{"formula": "tetragonal Cs2SrMgI2Br4", "sg": "#139", "xc": "PBEsol", "electron band mass [m_e]": 0.29}
{"formula": "Al3P2As", "sg": "I-4m2", "case": "+0.5% biaxial strain in the (001) plane", "xc": "SCAN", "calculated band gap [eV]": 1.81}